{"formula": "wurtzite GaN carrying Mg on the cation sublattice at 2.08% site occupancy and O on the anion sublattice at 2.08% site occupancy", "case": "stress-free, one quasi-random Ga47MgN47O cell", "xc": "HSE06", "remark": "not checked against measurements", "clamped static relative permittivity perpendicular to the c axis": 9.24, "static dielectric tensor component ε_33 at fixed strain": 10.31}